Calculated properties

At the r2SCANh level, trigonal cesium tellurite in P31m shows a calculated band gap E_g of 4.42 eV.